DFT results

1. zinc-blende GeSi [F-43m], Nb replacing Si, an ordered alloy, charge -1, spin 1, about Td symmetry, nucleus: Ge with 3 Si at 2.38 Å and 1 Nb at 2.53 Å, 2.53 Å from the atom with the most spin, mean of 4 alike: PBEsol on HSE06 geometries net spin on the atom (in its Voronoi cell) 0.042 electrons
2. monoclinic HfO2 [P21/c], Y–Cu defect pair (Y_Hf–Cu_i), charge +1, spin 1/2, about C1 symmetry, nucleus: Y with 7 O at 2.16 to 2.34 Å, part of the defect, 3.0 Å from the atom with the most spin: PBEsol on HSE06 geometries net spin on the atom (in its Voronoi cell) -0.002 electrons
3. 4H-CSi [P63mc], Cd replacing Si, 4H polytype, charge +1, spin 3/2, on the hexagonal site of Si, about C3v symmetry, nucleus: C with 4 Si at 1.88 to 1.89 Å, 2.88 Å from the atom with the most spin, mean of 6 alike: r2SCAN on HSE06 geometries net spin on the atom (in its Voronoi cell) 0.062 electrons
4. hexagonal La2O3, Ge–N defect pair (Ge_La–N_O), charge +3, spin 1/2, on the O site with 4 La at a mean 2.39 Å, about C1 symmetry, nucleus: La with 7 O at 2.39 to 2.75 Å, 5.37 Å from the atom with the most spin: PBEsol on HSE06 geometries net spin on the atom (in its Voronoi cell) 0.003 electrons
5. zircon-type HfO4Si, Si–Ti defect pair (Si_Hf–Ti_Hf), charge +1, spin 1/2, about C1 symmetry, nucleus: Si with 4 O at 1.56 to 1.68 Å, 1.68 Å from the atom with the most spin: PBEsol on HSE06 geometries net spin on the atom (in its Voronoi cell) -0.010 electrons
6. diamond cubic Si [Fd-3m], In–Ni defect pair (In_Si–Ni_i), charge 0, spin 1/2, about Cs symmetry, nucleus: Si with 4 Si at 2.33 to 2.36 Å, 4.47 Å from the atom with the most spin, mean of 2 alike: PBEsol on HSE06 geometries net spin on the atom (in its Voronoi cell) 0.020 electrons
7. HfO4Zr [Pc], S replacing O, polar orthorhombic phase, Hf and Zr in alternate (001) planes, charge -1, spin 1/2, on the O site with 1 Hf and 2 Zr at a mean 2.11 Å, about C1 symmetry, nucleus: Zr with 7 O at 2.09 to 2.22 Å, 3.19 Å from the atom with the most spin: PBEsol on HSE06 geometries net spin on the atom (in its Voronoi cell) 0.174 electrons